Simulation summary

formula & space group & theory & remark & alloy formation enthalpy from the Fmmm parent compounds Cs$_{2}$As$_{3}$ and Cs$_{2}$P$_{3}$ [meV atom⁻¹] \\
\hline
Cs$_{2}$AsP$_{2}$ & #12 & HSE & doubtful: the cell and its end members may not have kept one structure & 19.69 \\